Calculations on the Ruᵢ defect in diamond cubic silicon (charge +1, spin 1/2, about D2d symmetry, nucleus: Si with 4 Si at 2.33 to 2.40 Å and 1 Ru at 2.44 Å, 2.44 Å from the atom with the most spin, mean of 4 alike) with DD-PBE0 on HSE06 geometries (remark: the isotropic part lacks core polarization) yield an isotropic ²⁹Si hyperfine coupling a of -6.38 MHz and an axial ²⁹Si hyperfine coupling b (A∥ = a + 2b) of -8.49 MHz.